Relaxed structures from a DFT study of these cases:
- a 2-atom Mg cluster on α-cristobalite SiO2(101) with 4.9 single silanols per nm²
- a single Mg adatom on α-cristobalite SiO2(101) with 4.9 single silanols per nm²
- a 3-atom Mg cluster on α-cristobalite SiO2(101) with 4.9 single silanols per nm²
- a 4-atom Mg cluster on α-cristobalite SiO2(101) with 4.9 single silanols per nm²
- a 5-atom Mg cluster on α-cristobalite SiO2(101) with 4.9 single silanols per nm²
- a 6-atom Mg cluster on α-cristobalite SiO2(101) with 4.9 single silanols per nm²

They can include metastable forms and reference structures, such as a clean host or a free molecule. Learned potentials proposed many of the starting structures, and made any amorphous part.

A slab (H16Mg4O64Si32), relaxed in PBEsol with the first 40 atoms held:
116
Lattice="12.8567 0 0 -2.0524 12.6918 0 0 0 26.8" pbc="T T F"
H 7.08 2.814 2
H 3.353 5.987 2
H -0.375 9.16 2
H 8.755 12.333 2
H 1.73 0.184 2.474
H 10.859 3.357 2.474
H 7.132 6.53 2.474
H 3.405 9.703 2.474
O 5.86 1.102 3.332
O 2.133 4.275 3.332
O 11.262 7.448 3.332
O 7.535 10.621 3.332
Si 6.589 2.542 3.355
Si 2.862 5.715 3.355
Si -0.866 8.888 3.355
Si 8.264 12.061 3.355
Si 2.254 0.294 3.843
O 9.267 0.518 3.774
Si 11.383 3.467 3.843
O 5.539 3.691 3.774
Si 7.656 6.64 3.843
O 1.812 6.864 3.774
Si 3.929 9.813 3.843
O 10.941 10.037 3.774
O 0 2.816 3.898
O 9.129 5.989 3.898
O 5.402 9.162 3.898
O 1.675 12.335 3.898
Si 5.232 0.017 4.345
O 2.383 1.84 4.29
Si 1.505 3.19 4.345
O 11.512 5.013 4.29
Si 10.634 6.363 4.345
O 7.785 8.186 4.29
Si 6.907 9.536 4.345
O 4.058 11.359 4.29
O 7.806 2.578 4.414
O 4.078 5.75 4.414
O 0.351 8.923 4.414
O 9.48 12.096 4.414
Si 9.111 1.72 4.865
O 10.414 2.68 4.879
Si 5.38 4.89 4.87
O 6.684 5.85 4.881
Si 1.654 8.066 4.874
O 2.962 9.02 4.88
Si 10.777 11.235 4.867
O -0.768 12.188 4.882
O 5.27 0.63 5.844
O 1.523 3.827 5.835
O 10.664 7.011 5.826
O 6.909 10.185 5.83
O 8.943 1.161 6.38
O 5.194 4.329 6.386
O 1.48 7.538 6.404
O 10.522 10.669 6.367
O 9.172 5.346 7.228
Si 4.583 0.396 7.29
O 0.092 2.142 7.275
Si 0.863 3.574 7.29
Si 9.972 6.761 7.262
O 5.465 8.52 7.28
Si 6.251 9.948 7.283
O 1.707 11.688 7.27
O 3.577 1.633 7.581
O -0.169 4.782 7.621
O 8.942 7.971 7.578
O 5.226 11.15 7.638
Si 9.406 1.395 7.925
Si 5.646 4.521 7.941
Si 11.024 10.844 7.907
Si 1.9 7.746 7.968
O -0.36 10.197 8.064
O 10.869 0.776 8.225
O 7.131 3.941 8.219
O 9.524 2.963 8.309
O 5.745 6.095 8.335
O 3.383 7.152 8.266
O -1.689 12.403 8.32
O 5.731 0.423 8.444
Si 12.433 1.123 8.448
O 2.03 3.621 8.418
Si 8.684 4.342 8.421
O 11.126 6.788 8.403
Si 4.946 7.491 8.429
O 2.013 9.305 8.406
O 7.425 9.991 8.398
Si 1.145 10.683 8.429
Si 3.331 2.711 8.774
Si -0.418 5.905 8.772
Si 8.71 9.069 8.754
Si 5.031 12.284 8.786
O 8.331 0.623 8.863
O 4.606 3.716 8.894
O 0.852 6.911 8.887
O 10.003 10.038 8.891
O 1.263 11.505 9.831
O -0.141 1.815 9.902
O 8.951 5.075 9.862
O 5.276 8.197 9.905
H 6.25 8.204 10.121
O 8.245 8.296 10.129
H 3.241 0.995 10.235
H 0.799 1.786 10.19
O 2.945 1.928 10.157
H 9.888 5.044 10.162
O -0.828 5.183 10.184
O 4.868 11.47 10.214
H 8.597 7.394 10.268
H -0.445 4.304 10.363
H 1.603 11.023 10.641
H 4.465 11.953 10.993
Mg 4.164 9.561 11.195
Mg 1.522 9.05 12.732
Mg 2.805 11.632 13.303
Mg 4.062 9.16 14.195

A slab (H16Mg4O64Si32), relaxed in rev-vdW-DF2 with the first 40 atoms held:
116
Lattice="12.8567 0 0 -2.0524 12.6918 0 0 0 26.8" pbc="T T F"
H 7.08 2.814 2
H 3.353 5.987 2
H -0.375 9.16 2
H 8.755 12.333 2
H 1.73 0.184 2.474
H 10.859 3.357 2.474
H 7.132 6.53 2.474
H 3.405 9.703 2.474
O 5.86 1.102 3.332
O 2.133 4.275 3.332
O 11.262 7.448 3.332
O 7.535 10.621 3.332
Si 6.589 2.542 3.355
Si 2.862 5.715 3.355
Si -0.866 8.888 3.355
Si 8.264 12.061 3.355
Si 2.254 0.294 3.843
O 9.267 0.518 3.774
Si 11.383 3.467 3.843
O 5.539 3.691 3.774
Si 7.656 6.64 3.843
O 1.812 6.864 3.774
Si 3.929 9.813 3.843
O 10.941 10.037 3.774
O 0 2.816 3.898
O 9.129 5.989 3.898
O 5.402 9.162 3.898
O 1.675 12.335 3.898
Si 5.232 0.017 4.345
O 2.383 1.84 4.29
Si 1.505 3.19 4.345
O 11.512 5.013 4.29
Si 10.634 6.363 4.345
O 7.785 8.186 4.29
Si 6.907 9.536 4.345
O 4.058 11.359 4.29
O 7.806 2.578 4.414
O 4.078 5.75 4.414
O 0.351 8.923 4.414
O 9.48 12.096 4.414
Si 9.108 1.716 4.87
O 10.415 2.678 4.89
Si 5.379 4.887 4.874
O 6.687 5.85 4.891
Si 1.653 8.063 4.875
O 2.963 9.021 4.891
Si 10.775 11.232 4.87
O -0.767 12.188 4.892
O 5.272 0.651 5.841
O 1.522 3.831 5.84
O 10.661 7.012 5.833
O 6.916 10.196 5.83
O 8.92 1.129 6.374
O 5.179 4.308 6.383
O 1.467 7.502 6.394
O 10.516 10.642 6.362
Si 4.589 0.4 7.29
O 0.107 2.132 7.288
Si 0.867 3.574 7.3
O 9.204 5.322 7.25
Si 9.982 6.753 7.279
O 5.504 8.492 7.267
Si 6.265 9.938 7.286
O 1.734 11.675 7.25
O 3.566 1.62 7.608
O -0.173 4.777 7.645
O 8.938 7.952 7.613
O 5.21 11.116 7.656
Si 9.428 1.34 7.912
Si 5.677 4.487 7.929
Si 1.935 7.709 7.945
Si 11.062 10.81 7.889
O -0.323 10.14 8.011
O 10.893 0.69 8.155
O 7.157 3.865 8.157
O 3.418 7.085 8.201
O 9.574 2.911 8.294
O 5.813 6.064 8.323
O -1.623 12.375 8.289
O 5.744 0.425 8.444
Si 12.448 1.071 8.425
O 2.037 3.625 8.434
Si 8.706 4.278 8.409
O 11.14 6.793 8.423
Si 4.978 7.446 8.401
O 2.079 9.277 8.365
O 7.44 9.99 8.407
Si 1.18 10.64 8.389
Si 3.341 2.717 8.796
Si -0.4 5.913 8.795
Si 8.73 9.074 8.778
Si 5.033 12.266 8.796
O 8.357 0.58 8.873
O 4.632 3.708 8.901
O 0.889 6.903 8.894
O 10.04 10.029 8.894
O 1.278 11.446 9.806
O -0.197 1.728 9.91
O 8.913 4.973 9.881
O 5.248 8.155 9.891
O 2.973 1.962 10.201
H 9.822 4.922 10.239
O -0.789 5.22 10.23
H 6.201 8.152 10.162
O 8.286 8.345 10.185
O 4.846 11.455 10.231
H 3.308 1.051 10.323
H 0.715 1.685 10.259
H 8.703 7.493 10.408
H -0.311 4.418 10.499
H 1.551 10.94 10.62
H 4.497 11.964 11.009
Mg 4.104 9.506 11.211
Mg 1.387 8.852 12.641
Mg 2.642 11.481 13.394
Mg 3.928 8.931 14.214

A slab (H16Mg5O64Si32), relaxed in r2SCAN+rVV10 with the first 40 atoms held:
117
Lattice="12.8567 0 0 -2.0524 12.6918 0 0 0 26.8" pbc="T T F"
H 7.08 2.814 2
H 3.353 5.987 2
H -0.375 9.16 2
H 8.755 12.333 2
H 1.73 0.184 2.474
H 10.859 3.357 2.474
H 7.132 6.53 2.474
H 3.405 9.703 2.474
O 5.86 1.102 3.332
O 2.133 4.275 3.332
O 11.262 7.448 3.332
O 7.535 10.621 3.332
Si 6.589 2.542 3.355
Si 2.862 5.715 3.355
Si -0.866 8.888 3.355
Si 8.264 12.061 3.355
Si 2.254 0.294 3.843
O 9.267 0.518 3.774
Si 11.383 3.467 3.843
O 5.539 3.691 3.774
Si 7.656 6.64 3.843
O 1.812 6.864 3.774
Si 3.929 9.813 3.843
O 10.941 10.037 3.774
O 0 2.816 3.898
O 9.129 5.989 3.898
O 5.402 9.162 3.898
O 1.675 12.335 3.898
Si 5.232 0.017 4.345
O 2.383 1.84 4.29
Si 1.505 3.19 4.345
O 11.512 5.013 4.29
Si 10.634 6.363 4.345
O 7.785 8.186 4.29
Si 6.907 9.536 4.345
O 4.058 11.359 4.29
O 7.806 2.578 4.414
O 4.078 5.75 4.414
O 0.351 8.923 4.414
O 9.48 12.096 4.414
Si 9.102 1.718 4.849
Si 5.38 4.89 4.842
Si 1.652 8.068 4.85
O 10.409 2.671 4.866
O 6.677 5.853 4.867
O 2.956 9.02 4.867
Si 10.777 11.236 4.856
O -0.775 12.192 4.867
O 5.26 0.662 5.827
O 1.517 3.812 5.838
O 10.672 7.016 5.82
O 6.917 10.182 5.823
O 8.88 1.135 6.335
O 5.205 4.263 6.319
O 1.48 7.495 6.354
O 10.571 10.656 6.351
O 9.314 5.297 7.238
Si 4.658 0.394 7.298
O 0.175 2.13 7.341
Si 0.926 3.559 7.318
Si 10.043 6.738 7.277
Si 6.325 9.979 7.306
O 1.821 11.673 7.264
O 5.554 8.552 7.352
O 3.622 1.579 7.686
O -0.107 4.749 7.69
O 9.001 7.91 7.651
O 5.303 11.163 7.671
Si 9.454 1.318 7.838
Si 5.773 4.487 7.817
O 10.915 0.638 7.941
Si 2.013 7.7 7.869
Si -1.739 10.808 7.87
O 7.234 3.845 8.024
O -0.256 10.184 7.994
O 5.902 6.066 8.123
O 3.482 7.05 8.068
O 9.626 2.877 8.224
Si 8.772 4.242 8.347
Si 5.029 7.398 8.338
O 2.128 9.252 8.285
O -1.631 12.361 8.308
O 5.831 0.438 8.403
Si 12.421 1.038 8.369
O 2.137 3.62 8.39
O 11.232 6.771 8.379
O 7.54 9.996 8.366
Si 1.259 10.62 8.362
Si 3.457 2.771 8.759
O 4.728 3.765 8.815
Si -0.298 5.943 8.761
O 0.994 6.901 8.839
Si 8.797 9.068 8.771
Si 5.105 12.297 8.825
O 8.443 0.583 8.854
O 10.123 9.992 8.853
O 12.519 1.737 9.83
O 9.031 4.96 9.781
O 1.426 11.377 9.791
O 5.168 7.85 9.923
H 6.068 8.083 10.216
O 8.359 8.409 10.191
O 3.285 2.167 10.282
O -0.454 5.349 10.291
O 4.968 11.662 10.298
H 3.324 1.203 10.378
H 8.438 4.745 10.542
H 11.55 4.93 10.486
H 8.804 7.613 10.5
H 12.331 1.224 10.618
H 1.371 10.821 10.607
H 4.129 11.277 10.572
Mg 4.06 6.767 11.539
Mg 0.994 5.593 11.973
Mg 3.326 3.51 12.104
Mg 6.276 4.449 12.178
Mg 1.519 8.621 12.212

A slab (H16Mg5O64Si32), relaxed in r2SCAN+rVV10 with the first 40 atoms held:
117
Lattice="12.8567 0 0 -2.0524 12.6918 0 0 0 26.8" pbc="T T F"
H 7.08 2.814 2
H 3.353 5.987 2
H -0.375 9.16 2
H 8.755 12.333 2
H 1.73 0.184 2.474
H 10.859 3.357 2.474
H 7.132 6.53 2.474
H 3.405 9.703 2.474
O 5.86 1.102 3.332
O 2.133 4.275 3.332
O 11.262 7.448 3.332
O 7.535 10.621 3.332
Si 6.589 2.542 3.355
Si 2.862 5.715 3.355
Si -0.866 8.888 3.355
Si 8.264 12.061 3.355
Si 2.254 0.294 3.843
O 9.267 0.518 3.774
Si 11.383 3.467 3.843
O 5.539 3.691 3.774
Si 7.656 6.64 3.843
O 1.812 6.864 3.774
Si 3.929 9.813 3.843
O 10.941 10.037 3.774
O 0 2.816 3.898
O 9.129 5.989 3.898
O 5.402 9.162 3.898
O 1.675 12.335 3.898
Si 5.232 0.017 4.345
O 2.383 1.84 4.29
Si 1.505 3.19 4.345
O 11.512 5.013 4.29
Si 10.634 6.363 4.345
O 7.785 8.186 4.29
Si 6.907 9.536 4.345
O 4.058 11.359 4.29
O 7.806 2.578 4.414
O 4.078 5.75 4.414
O 0.351 8.923 4.414
O 9.48 12.096 4.414
Si 9.104 1.719 4.847
Si 5.38 4.892 4.847
O 10.408 2.673 4.866
O 6.678 5.852 4.867
Si 1.651 8.066 4.854
O 2.955 9.02 4.867
Si 10.776 11.237 4.856
O -0.773 12.189 4.866
O 5.273 0.645 5.83
O 1.541 3.809 5.839
O 10.655 7.01 5.823
O 6.914 10.189 5.82
O 8.883 1.137 6.333
O 5.2 4.3 6.341
O 1.478 7.485 6.355
O 10.55 10.677 6.354
O 9.238 5.327 7.243
Si 4.646 0.387 7.29
O 0.121 2.128 7.279
Si 0.898 3.544 7.294
Si 10.019 6.745 7.28
O 5.51 8.536 7.285
Si 6.291 9.96 7.285
O 1.792 11.677 7.278
O 3.612 1.591 7.623
O -0.128 4.739 7.645
O 8.997 7.936 7.655
O 5.273 11.15 7.659
Si 9.439 1.336 7.84
Si 5.731 4.515 7.855
Si 1.959 7.69 7.888
Si 11.087 10.842 7.876
O 10.893 0.661 7.987
O -0.295 10.202 7.99
O 7.191 3.878 8.082
O 3.44 7.074 8.126
O 9.608 2.901 8.211
O 5.848 6.088 8.207
Si 4.989 7.439 8.344
O 2.073 9.248 8.286
O -1.644 12.393 8.313
O 5.808 0.439 8.41
Si 12.409 1.069 8.377
O 2.073 3.548 8.418
Si 8.738 4.256 8.358
O 11.199 6.742 8.384
O 7.482 9.969 8.37
Si 1.22 10.62 8.369
Si 3.432 2.743 8.733
O 8.396 0.617 8.839
O 4.669 3.771 8.826
Si -0.343 5.881 8.774
O 0.933 6.878 8.838
Si 8.775 9.091 8.773
Si 5.088 12.291 8.796
O 10.079 10.039 8.856
O 8.911 4.889 9.842
O 1.361 11.361 9.809
O 12.572 1.668 9.871
O 5.189 8.043 9.876
H 12.397 2.597 10.056
H 6.117 8.172 10.149
H 3.133 1.07 10.217
O 3.356 2.017 10.223
H 9.787 4.834 10.244
O -0.61 5.096 10.175
O 8.332 8.447 10.2
O 4.928 11.522 10.21
H 8.883 7.783 10.623
H 1.478 10.772 10.58
H -0.363 5.577 11.001
H 4.867 12.029 11.022
Mg 3.803 8.048 11.552
Mg 0.756 8.178 11.955
Mg 3.745 2.936 12.122
Mg 2.055 5.502 12.442
Mg 5.539 5.417 12.614

A slab (H16Mg5O64Si32), relaxed in r2SCAN+rVV10 with the first 40 atoms held:
117
Lattice="12.8567 0 0 -2.0524 12.6918 0 0 0 26.8" pbc="T T F"
H 7.08 2.814 2
H 3.353 5.987 2
H -0.375 9.16 2
H 8.755 12.333 2
H 1.73 0.184 2.474
H 10.859 3.357 2.474
H 7.132 6.53 2.474
H 3.405 9.703 2.474
O 5.86 1.102 3.332
O 2.133 4.275 3.332
O 11.262 7.448 3.332
O 7.535 10.621 3.332
Si 6.589 2.542 3.355
Si 2.862 5.715 3.355
Si -0.866 8.888 3.355
Si 8.264 12.061 3.355
Si 2.254 0.294 3.843
O 9.267 0.518 3.774
Si 11.383 3.467 3.843
O 5.539 3.691 3.774
Si 7.656 6.64 3.843
O 1.812 6.864 3.774
Si 3.929 9.813 3.843
O 10.941 10.037 3.774
O 0 2.816 3.898
O 9.129 5.989 3.898
O 5.402 9.162 3.898
O 1.675 12.335 3.898
Si 5.232 0.017 4.345
O 2.383 1.84 4.29
Si 1.505 3.19 4.345
O 11.512 5.013 4.29
Si 10.634 6.363 4.345
O 7.785 8.186 4.29
Si 6.907 9.536 4.345
O 4.058 11.359 4.29
O 7.806 2.578 4.414
O 4.078 5.75 4.414
O 0.351 8.923 4.414
O 9.48 12.096 4.414
Si 1.648 8.063 4.842
Si 9.102 1.72 4.858
O 10.409 2.67 4.865
Si 5.375 4.894 4.852
O 6.682 5.843 4.863
O 2.95 9.019 4.867
Si 10.784 11.241 4.856
O -0.772 12.197 4.862
O 5.219 0.669 5.823
O 1.546 3.84 5.815
O 10.671 6.967 5.841
O 6.957 10.151 5.835
O 5.143 4.341 6.348
O 1.413 7.46 6.321
O 8.89 1.167 6.363
O 10.645 10.686 6.369
O 0.12 2.123 7.194
Si 0.888 3.546 7.248
O 5.516 8.469 7.24
Si 4.614 0.412 7.292
O 9.205 5.321 7.286
Si 10.014 6.721 7.293
Si 6.314 9.876 7.288
O 1.822 11.656 7.28
O -0.174 4.721 7.583
O 9.033 7.953 7.623
O 5.297 11.089 7.616
O 3.564 1.562 7.706
Si 1.966 7.625 7.828
Si 9.389 1.343 7.897
Si 5.663 4.515 7.872
Si -1.752 10.89 7.91
O 7.125 3.856 8.009
O 3.43 6.982 7.97
O 10.877 0.741 8.056
O 2.086 9.189 8.214
O -0.272 10.285 8.186
Si 12.408 1.128 8.348
O 9.488 2.895 8.334
O 5.805 6.066 8.315
O -1.649 12.45 8.318
O 5.818 0.427 8.362
O 2.039 3.586 8.372
Si 8.638 4.27 8.393
O 11.188 6.691 8.419
Si 4.942 7.436 8.352
O 7.462 9.864 8.423
Si 1.294 10.579 8.358
Si -0.33 5.855 8.72
Si 5.053 12.221 8.745
Si 3.356 2.74 8.803
O 4.629 3.733 8.834
O 0.936 6.849 8.812
Si 8.818 9.059 8.796
O 10.056 10.101 8.838
O 8.389 0.504 8.855
O 12.542 1.894 9.785
O 5.047 8.238 9.756
O 8.812 4.872 9.883
O 1.626 11.181 9.872
H 2.582 11.358 10.017
H 12.166 4.141 10.117
H 8.566 5.784 10.076
O 4.612 11.496 10.14
H 0.529 1.801 10.246
O 3.083 2.038 10.24
O -0.411 5.07 10.178
O 8.646 8.299 10.213
H 4.985 10.624 10.325
H 4.735 7.786 10.57
H 9.362 8.399 10.866
H 3.029 2.646 10.998
Mg 0.79 10.871 11.817
Mg 3.588 5.478 11.935
Mg 0.551 5.555 12.029
Mg -0.946 8.408 12.049
Mg 2.339 8.213 12.339

A slab (H16Mg5O64Si32), relaxed in r2SCAN+rVV10 with the first 40 atoms held:
117
Lattice="12.8567 0 0 -2.0524 12.6918 0 0 0 26.8" pbc="T T F"
H 7.08 2.814 2
H 3.353 5.987 2
H -0.375 9.16 2
H 8.755 12.333 2
H 1.73 0.184 2.474
H 10.859 3.357 2.474
H 7.132 6.53 2.474
H 3.405 9.703 2.474
O 5.86 1.102 3.332
O 2.133 4.275 3.332
O 11.262 7.448 3.332
O 7.535 10.621 3.332
Si 6.589 2.542 3.355
Si 2.862 5.715 3.355
Si -0.866 8.888 3.355
Si 8.264 12.061 3.355
Si 2.254 0.294 3.843
O 9.267 0.518 3.774
Si 11.383 3.467 3.843
O 5.539 3.691 3.774
Si 7.656 6.64 3.843
O 1.812 6.864 3.774
Si 3.929 9.813 3.843
O 10.941 10.037 3.774
O 0 2.816 3.898
O 9.129 5.989 3.898
O 5.402 9.162 3.898
O 1.675 12.335 3.898
Si 5.232 0.017 4.345
O 2.383 1.84 4.29
Si 1.505 3.19 4.345
O 11.512 5.013 4.29
Si 10.634 6.363 4.345
O 7.785 8.186 4.29
Si 6.907 9.536 4.345
O 4.058 11.359 4.29
O 7.806 2.578 4.414
O 4.078 5.75 4.414
O 0.351 8.923 4.414
O 9.48 12.096 4.414
Si 9.103 1.719 4.849
Si 5.38 4.89 4.84
Si 1.652 8.068 4.848
O 10.409 2.671 4.864
O 6.677 5.852 4.865
O 2.956 9.02 4.865
Si 10.777 11.236 4.856
O -0.775 12.192 4.864
O 5.256 0.659 5.828
O 1.513 3.81 5.839
O 10.677 7.013 5.82
O 6.917 10.177 5.824
O 8.883 1.141 6.337
O 5.203 4.263 6.315
O 1.484 7.495 6.351
O 10.573 10.659 6.351
O 9.314 5.292 7.231
Si 4.657 0.389 7.299
O 0.172 2.123 7.334
Si 0.923 3.551 7.318
Si 10.043 6.732 7.273
Si 6.326 9.976 7.307
O 1.817 11.67 7.265
O 5.549 8.553 7.356
O 9.001 7.905 7.641
O 3.621 1.573 7.692
O -0.111 4.739 7.696
O 5.307 11.163 7.671
Si 9.451 1.321 7.842
Si 5.772 4.486 7.81
O 10.912 0.643 7.947
Si 2.012 7.7 7.867
Si -1.744 10.805 7.874
O 7.232 3.844 8.013
O -0.259 10.186 7.998
O 5.9 6.065 8.115
O 3.48 7.05 8.069
O 9.621 2.879 8.232
Si 8.767 4.245 8.345
Si 5.028 7.395 8.339
O 2.124 9.251 8.283
O -1.641 12.356 8.317
O 5.83 0.433 8.402
Si 12.418 1.038 8.372
O 2.134 3.61 8.389
O 11.228 6.76 8.38
O 7.541 9.988 8.366
Si 1.256 10.619 8.365
Si 3.458 2.77 8.758
O 4.726 3.764 8.807
Si -0.299 5.939 8.759
O 0.99 6.898 8.831
Si 8.795 9.055 8.768
Si 5.105 12.295 8.825
O 8.439 0.584 8.854
O 10.118 9.982 8.85
O 12.523 1.747 9.826
O 9.011 4.977 9.774
O 1.429 11.374 9.793
O 5.168 7.835 9.926
H 6.069 8.064 10.22
O 8.362 8.378 10.181
O 3.293 2.176 10.287
O -0.44 5.357 10.297
O 4.966 11.66 10.298
H 3.351 1.214 10.392
H 8.772 7.546 10.441
H 8.423 4.74 10.538
H 11.571 4.932 10.505
H 12.362 1.236 10.621
H 1.361 10.817 10.608
H 4.127 11.269 10.562
Mg 4.037 6.7 11.506
Mg 1.039 5.578 11.906
Mg 3.322 3.543 12.055
Mg 6.291 4.399 12.164
Mg 1.495 8.61 12.207

A slab (H16Mg5O64Si32), relaxed in r2SCAN+rVV10 with the first 40 atoms held:
117
Lattice="12.8567 0 0 -2.0524 12.6918 0 0 0 26.8" pbc="T T F"
H 7.08 2.814 2
H 3.353 5.987 2
H -0.375 9.16 2
H 8.755 12.333 2
H 1.73 0.184 2.474
H 10.859 3.357 2.474
H 7.132 6.53 2.474
H 3.405 9.703 2.474
O 5.86 1.102 3.332
O 2.133 4.275 3.332
O 11.262 7.448 3.332
O 7.535 10.621 3.332
Si 6.589 2.542 3.355
Si 2.862 5.715 3.355
Si -0.866 8.888 3.355
Si 8.264 12.061 3.355
Si 2.254 0.294 3.843
O 9.267 0.518 3.774
Si 11.383 3.467 3.843
O 5.539 3.691 3.774
Si 7.656 6.64 3.843
O 1.812 6.864 3.774
Si 3.929 9.813 3.843
O 10.941 10.037 3.774
O 0 2.816 3.898
O 9.129 5.989 3.898
O 5.402 9.162 3.898
O 1.675 12.335 3.898
Si 5.232 0.017 4.345
O 2.383 1.84 4.29
Si 1.505 3.19 4.345
O 11.512 5.013 4.29
Si 10.634 6.363 4.345
O 7.785 8.186 4.29
Si 6.907 9.536 4.345
O 4.058 11.359 4.29
O 7.806 2.578 4.414
O 4.078 5.75 4.414
O 0.351 8.923 4.414
O 9.48 12.096 4.414
Si 9.101 1.717 4.852
O 10.407 2.671 4.867
Si 5.38 4.894 4.852
O 6.682 5.849 4.865
Si 1.649 8.066 4.854
O 2.956 9.017 4.867
Si 10.779 11.238 4.856
O -0.773 12.193 4.865
O 5.279 0.662 5.821
O 1.508 3.808 5.843
O 10.658 7.006 5.82
O 6.948 10.17 5.826
O 8.864 1.135 6.338
O 5.2 4.328 6.355
O 1.442 7.51 6.36
O 10.585 10.672 6.358
O 1.829 11.613 7.196
Si 4.637 0.351 7.261
O 0.086 2.121 7.266
Si 0.885 3.525 7.307
O 9.25 5.311 7.256
Si 10.01 6.742 7.267
O 5.561 8.47 7.264
Si 6.312 9.903 7.281
O 3.576 1.519 7.621
O 8.986 7.931 7.628
O 5.27 11.088 7.619
O -0.12 4.73 7.709
Si 9.394 1.295 7.859
Si 5.71 4.509 7.883
Si 1.986 7.684 7.878
Si 11.092 10.845 7.888
O 10.857 0.631 7.994
O 3.454 7.044 8.025
O 7.184 3.891 8.093
O -0.277 10.247 8.062
O 9.55 2.856 8.258
O 5.812 6.058 8.323
O 2.096 9.235 8.318
O -1.673 12.398 8.329
O 5.787 0.387 8.392
Si 12.369 1.071 8.365
O 2.08 3.509 8.402
Si 8.736 4.24 8.367
O 11.202 6.765 8.361
Si 4.981 7.447 8.382
O 7.481 9.944 8.398
Si 1.262 10.617 8.35
Si 3.421 2.681 8.729
O 8.369 0.521 8.842
O 4.677 3.679 8.813
Si -0.334 5.938 8.757
Si 8.785 9.061 8.777
O 10.087 10.017 8.844
Si 5.048 12.21 8.77
O 0.959 6.886 8.85
O 12.508 1.859 9.766
O 5.184 8.217 9.803
O 1.424 11.381 9.786
O 9.082 4.827 9.851
H 8.696 5.668 10.123
H 3.206 0.959 10.16
O 3.298 1.927 10.204
O 8.554 8.318 10.203
H 2.273 11.27 10.235
O 4.712 11.491 10.186
O -0.611 5.349 10.284
H 5.031 10.59 10.315
H 11.337 5.013 10.393
H 12.431 1.45 10.637
H 4.827 7.732 10.596
H 7.662 8.37 10.562
Mg 0.671 4.911 11.902
Mg 2.875 2.898 12.05
Mg 3.622 5.965 12.196
Mg 0.293 2.359 13.608
Mg 2.187 4.524 14.474

A slab (H16Mg5O64Si32), relaxed in r2SCAN+rVV10 with the first 40 atoms held:
117
Lattice="12.8567 0 0 -2.0524 12.6918 0 0 0 26.8" pbc="T T F"
H 7.08 2.814 2
H 3.353 5.987 2
H -0.375 9.16 2
H 8.755 12.333 2
H 1.73 0.184 2.474
H 10.859 3.357 2.474
H 7.132 6.53 2.474
H 3.405 9.703 2.474
O 5.86 1.102 3.332
O 2.133 4.275 3.332
O 11.262 7.448 3.332
O 7.535 10.621 3.332
Si 6.589 2.542 3.355
Si 2.862 5.715 3.355
Si -0.866 8.888 3.355
Si 8.264 12.061 3.355
Si 2.254 0.294 3.843
O 9.267 0.518 3.774
Si 11.383 3.467 3.843
O 5.539 3.691 3.774
Si 7.656 6.64 3.843
O 1.812 6.864 3.774
Si 3.929 9.813 3.843
O 10.941 10.037 3.774
O 0 2.816 3.898
O 9.129 5.989 3.898
O 5.402 9.162 3.898
O 1.675 12.335 3.898
Si 5.232 0.017 4.345
O 2.383 1.84 4.29
Si 1.505 3.19 4.345
O 11.512 5.013 4.29
Si 10.634 6.363 4.345
O 7.785 8.186 4.29
Si 6.907 9.536 4.345
O 4.058 11.359 4.29
O 7.806 2.578 4.414
O 4.078 5.75 4.414
O 0.351 8.923 4.414
O 9.48 12.096 4.414
Si 5.373 4.888 4.847
Si 1.656 8.07 4.846
Si 9.105 1.719 4.853
O 10.407 2.678 4.865
O 6.678 5.845 4.868
O 2.958 9.023 4.865
Si 10.777 11.238 4.856
O -0.774 12.19 4.865
O 5.284 0.666 5.818
O 1.524 3.837 5.825
O 10.659 6.965 5.849
O 6.906 10.175 5.826
O 8.92 1.143 6.349
O 5.137 4.279 6.323
O 1.497 7.499 6.348
O 10.562 10.668 6.353
O 0.134 2.123 7.239
O 1.792 11.685 7.219
Si 4.629 0.408 7.266
Si 0.896 3.547 7.28
O 9.186 5.34 7.303
Si 10.009 6.731 7.306
Si 6.305 9.965 7.305
O 5.575 8.514 7.359
O 3.594 1.605 7.588
O -0.149 4.731 7.656
O 9.029 7.961 7.658
O 5.268 11.14 7.667
Si 5.666 4.442 7.84
Si 9.428 1.34 7.875
Si 1.998 7.735 7.868
Si -1.746 10.846 7.87
O 7.132 3.785 7.994
O -0.274 10.204 7.999
O 10.903 0.72 8.072
O 3.461 7.091 8.118
O 5.828 6.014 8.196
O 9.544 2.907 8.269
O 2.113 9.288 8.268
Si 1.242 10.654 8.343
O -1.623 12.405 8.276
O 5.783 0.431 8.394
Si 12.442 1.087 8.37
O 2.062 3.587 8.394
Si 8.639 4.24 8.353
O 11.171 6.686 8.442
Si 5.019 7.391 8.368
O 7.516 10.01 8.37
Si -0.302 5.916 8.736
O 8.393 0.577 8.842
Si 3.367 2.699 8.761
O 4.645 3.694 8.839
O 0.93 6.945 8.791
Si 8.797 9.117 8.773
Si 5.057 12.286 8.81
O 10.106 10.057 8.864
O -0.264 1.786 9.831
O 8.763 4.943 9.818
O 1.424 11.438 9.754
O 5.234 7.913 9.933
H 0.61 1.756 10.242
O 3.026 1.956 10.163
H 6.147 8.176 10.159
O 8.358 8.451 10.193
H 3.37 1.062 10.294
O -0.265 5.297 10.274
O 4.908 11.65 10.283
H -0.694 4.441 10.417
H 8.402 4.476 10.577
H 8.894 7.74 10.558
H 1.28 10.914 10.584
H 4.042 11.341 10.57
Mg 1.308 5.981 11.635
Mg 3.986 7.381 11.596
Mg 1.467 9.008 12.399
Mg 3.815 4.46 12.661
Mg 2.656 6.788 14.181
